First-principles data

C at the Mo(110)/α-quartz SiO2(0001) coincidence interface with O-terminated SiO2, one solute atom per 1.19 nm², matched at 17:6 surface cells, rotated by 4.7°, SiO2 strained by -0.9% and -4.3% by r2SCAN (remark: this method missed its lab check; an idealized interface, with no sites tried inside the SiO2; the partner has distorted; the conductor would break within itself first; the fracture surfaces are metastable; the bare oxygen-rich face may have a lower form) → Rice-Wang change in work of separation per solute atom, solute on the Mo fracture surface (negative if embrittling) -0.47 eV, change in work of separation per unit area (solute on the Mo fracture surface) -0.06 J/m^2
Li dopant on the Zn sublattice at the (11-20)-plane 180° domain wall in wurtzite ZnO, the armchair inversion boundary, charge -1, one defect per 116 Å² of wall, wall moving held flat by r2SCAN+rVV10 (remark: not checked against measurements) → energy barrier for moving the defect-free domain wall over the same wall area 0.975 eV
Bi on O's site in free-standing monolayer BiOCl by rev-vdW-DF2 (remark: a further charge may be stable) → thermodynamically stable charge state with the Fermi level at mid-gap 1 e
Zn interstitial in a-AlN, charge 0, mean over cells' lowest sites by HSE06 on r2SCAN geometries (remark: not checked against measurements; a learned potential made the glass) → dissolution energy with respect to a free Zn atom 0.27 eV
aqueous conversion of [MoO(OH)5]²⁻ (distorted octahedral, doublet) to [MoO2(OH)3]²⁻ (trigonal bipyramidal, doublet), balanced by liquid water by ωB97M-V/SMD//B3LYP-D4 with no outer waters (remark: not checked against measurements) → ΔG° at 25 °C -10.0 kJ/mol
Al_Zn with added H near the a-HfO2/a-InGaZn4O7 interface, 6.8 Å into the amorphous InGaZn4O7 from interface 1 by r2SCAN (remark: one site in one model; not checked against measurements) → hydrogen binding energy with respect to interstitial H 5.8 Å into amorphous InGaZn4O7 (positive = bound), Fermi level at the valence-band maximum of amorphous InGaZn4O7 -0.10 eV, binding energy (positive if bound) relative to interstitial H 5.8 Å into the amorphous InGaZn4O7, Fermi level at mid-gap of amorphous InGaZn4O7 -0.10 eV, binding energy (positive if bound) relative to interstitial H 5.8 Å into the amorphous InGaZn4O7, Fermi level at the CBM of amorphous InGaZn4O7 -0.10 eV
low-density amorphous InGaZnO4 (5.53 g/cm³), Ga atom (bonded to 4 O; 3.66 Å from the defect) at an O vacancy (charge +2; the missing O was bonded to 2 In and 1 Ga; nearest metals In at 2.2 Å, Ga at 2.3 Å, In at 2.4 Å, In at 3.3 Å and Ga at 3.6 Å) by r2SCAN (remark: not checked against measurements; a learned potential made the glass; without the cell's charged background, about 0.2 eV higher per unit of positive charge; with the core hole its sign may differ) → initial-state Ga 1s core-level shift (CLS) from the mean Ga binding energy in the defect-free film 0.21 eV, Ga 1s binding energy shift without final-state effects, relative to the same atom in the absence of the defect 0.00 eV
O in-diffusion saddle point at the (110)-oriented Rh surface, 1.6 O atoms/nm², between its most stable site on the surface and that up to 2.15 Å deep by rev-vdW-DF2 → Δz of O from the topmost clean-surface atoms (positive outward) -1.48 Å, d_min(O–Rh) 1.95 Å, Bader net atomic charge Q(O) -0.80 e
InGaZnO4 (R3m) doped with germanium to 7.7×10²⁰ atoms/cm³ (6.25% of the gallium sites), crystal with Ga and Zn in separate layers, periodic array of neutral dopants, at the undoped r2SCAN lattice, no spin-orbit coupling by LAK on r2SCAN geometries (remark: not checked against measurements) → E_F − E_C (undoped host with the same number of electrons in jellium) 0.973 eV
beta-trisilicon tetranitride (space group P6_3/m, hexagonal), P replacing N, on the N site with 3 Si neighbours at a mean 1.74 Å, net spin 1 μB at charge +1 and 0 μB at charge 0, in a metastable form at charge +1 by r2SCAN (remark: one charge is never the lowest (negative U)) → generalised configuration coordinate offset ΔQ between the +1 and 0 charge states 4.23 amu^½ Å, maximum ionic displacement between the +1 and 0 charge states 0.68 Å
gas-phase reaction ZrCp(OtBu)3 → ZrCp(OtBu)2 + OtBu by PBE0-D3(BJ) → Zr-O bond length to the leaving ligand in the reactant 1.928 Å, overall Wiberg-Mayer bond order between the leaving ligand and the rest of the complex 0.98, relaxed force constant (1/compliance constant) of the scissile bond 347 N/m, Bader charge of the leaving ligand in the reactant -0.65 e, vertical electronic dissociation energy (unrelaxed fragments) 488 kJ/mol
oxygen vacancy in amorphous In–Zn–O (In:Zn = 2:1), 168-atom sample no. 1 by r2SCAN (remark: a learned potential made the glass; not checked against measurements) → average relative energy across all O sites, each only locally relaxed, with the most stable configuration found as zero, charge +2 1.26 eV, SD of the energy distribution over all O sites, charge +2, each site only locally relaxed 0.57 eV